DFT results

Calculations on Cs$_{2}$Pt (Fm-3m) with PBEsol yield a volume of 41.2 Å³ per atom.